Computed values

LaAl5 [P6/mmm] by DFT-r2SCAN -> distance between nearest aluminum atoms 2.71 angstrom, dNN(La–Al) 3.26 angstrom
CrNiIr2 [I4/mmm] by DFT-r2SCAN -> dNN(Cr–Ir) 2.62 angstrom, dNN(Ni–Ir) 2.62 angstrom
(NH4)2PtCl6 [Fm-3m] by r2SCAN+rVV10 -> dNN(N–H) 1.02 angstrom, dNN(Pt–Cl) 2.33 angstrom
C18H18N4NiO6 [P-1] by r2SCAN+rVV10 -> dNN(H–O) 0.97 angstrom, dNN(N–H) 1.02 angstrom, dNN(H–C) 1.08 angstrom, dNN(C–O) 1.26 angstrom, dNN(N–C) 1.32 angstrom, dNN(Ni–O) 2.04 angstrom